Computed values

Formula, Symmetry, Case, Method, Remark, Result
Ti2Ir2BiSb, P-4m2, -, DFT-LDA, -, elastic constant C13 133.6 GPa; elastic constant C33 245.5 GPa; elastic constant C44 59.38 GPa; Poisson's ratio (Hill average) 0.346; longitudinal speed of sound in a polycrystal 4.626 km/s; transverse speed of sound in a polycrystal 2.242 km/s
BaSr2CaSe4, P2/m, -3% uniaxial strain along [100], r²SCAN, -, volume 30.8 Å³/atom
Ti3VCN3, Pmm2, -, SevenNet-l3i5 (machine-learned potential), -, volume 9.5 Å³/atom
BaTl2S4, Cccm, -, r²SCAN, without LO-TO splitting, highest zone-center phonon frequency 325 cm-1
KRbLi2ZrTe4, P2, -, TASK, -, hole mass (harmonic mean over directions) 0.761 m_e
SiN2, Pa-3, -, PET-OMAD-S (machine-learned potential), -, shear modulus (Hill average) 338.5 GPa; Young's modulus (Hill average) 762.0 GPa; elastic constant C11 730.0 GPa; elastic constant C12 143.8 GPa; elastic constant C44 372.6 GPa; Poisson's ratio (Hill average) 0.126
InGaAlP3, P3m1, +0.5% biaxial strain in the (0001) plane, r²SCAN, -, lattice constant a 3.981 Å; lattice constant c 9.727 Å; density 3.787 g/cm³; mean distance to the nearest neighbour 2.393 Å; shortest distance from In to its first shell of neighbours 2.496 Å; longest distance from In to its first shell of neighbours 2.549 Å
Ti3Ta2NbC6, P-3m1, -, PET-OMAD-S (machine-learned potential), -, volume 10.4 Å³/atom
Pb3GeSSe3, Cm, on the lattice of Pb3SnSSe3, PET-MAD-S 1.6 (machine-learned potential), without LO-TO splitting, highest zone-center phonon frequency 186 cm-1
Cr3N, P6322, -, GAM, -, density of states within about 0.2 eV of the Fermi level 1.018 states/eV per atom
HgCd3S2Se2, R3m, -, HSE, -, volume 21.8 Å³/atom
Y10PN, P2/m, +3% biaxial strain in the (001) plane, r²SCAN, -, "density of states within about 0.4 eV of the Fermi level 1.282 states/eV per atom; energy relative to the unstrained cell 18.98 meV/atom; mean in-plane stress, positive in tension 3.148 GPa"